Computed values

crystal, space group, system, theory, volume [Å³/atom]
vanadium diselenide, Pa-3, external pressure of 3 GPa, DFT-PBEsol, 19